Calculations on an O atom (bonded to 3 In and 1 Ga; 2.99 Å from the defect) at interstitial H (charge -1; as a hydroxyl; nearest metals Ga at 2.4 Å, In at 2.5 Å, In at 2.8 Å, In at 3.2 Å and Zn at 3.3 Å) in a-InGaZnO4 model prepared by cooling at 3 K/ps with LAK on r2SCAN geometries (remark: such values missed their lab check; a learned potential made the glass; it may ionize in a larger cell; metals trap two of the electrons, and in HSE06 such forms are almost never as stable as charge +1; includes a lasting rearrangement of the glass; the sign means little, as η is near 1) yield a nuclear quadrupole coupling constant C_Q of ¹⁷O of 1.07 MHz.